Compound  Space group  Method  Theoretical density [g/cm³]  Crystal binding energy relative to isolated atoms [eV per atom]
AuK₃S₃  Immm  r2SCAN+rVV10  3.67  3.21